Calculated properties

| crystal | space group | system | functional | remark | result |
|---|---|---|---|---|---|
| V$_3$W$_4$ | R$\bar{3}$ | - | PET-OMAD-S (machine-learned potential) | without LO-TO splitting | highest zone-center phonon 294 cm⁻¹ |
| Ru$_3$GaGe$_2$ | P$\bar{6}$m2 | - | PET-OMAD-S (machine-learned potential) | - | volume 16.3 Å³ per atom |
| LiAg$_2$Cl$_3$ | Cmcm | - | revTPSS | - | formation energy -0.83 eV per atom |
| WMoGeSi$_3$ | P4mm | +1.5% (001) biaxial strain | r2SCAN meta-GGA | - | density of states within about 0.2 eV of the Fermi level 0.078 states/eV per atom; energy relative to the unstrained cell 9.102 meV/atom; mean in-plane stress, positive in tension 6.919 GPa |
| CsAgC2 | P42/mmc | - | PET-OMAD-S (machine-learned potential) | - | bulk modulus 26 GPa |
| MnCoB$_2$ | Pmc2$_1$ | at a pressure of 2 GPa | HSE06 hybrid DFT | doubtful: the cell isn't fully relaxed | volume 8.6 Å³ per atom |
| Fr$_4$AgBr$_3$ | Cmmm | - | SCAN0 | - | theoretical band gap 3.23 eV |
| stillwellite-type calcium borophosphate | - | - | r2SCAN meta-GGA | - | theoretical smallest direct gap 6.227 eV |
| PtFe4Ni3 | C2 | +3% uniaxial strain along [100] | r2SCAN meta-GGA | - | magnetic moment 1.75 μB per atom |
| Fe2PtNi9 | Cmmm | - | MACE-MPA-0 (machine-learned potential) | - | bulk modulus 211 GPa |
| Li2HgGeS2Se2 | Fmm2 | +2% biaxial strain in the (001) plane, other dimensions held | WC | - | theoretical smallest direct gap 1.073 eV |
| copper peroxide | Cmcm | - | r²SCAN+D3(BJ) | - | theoretical band gap 0.00 eV |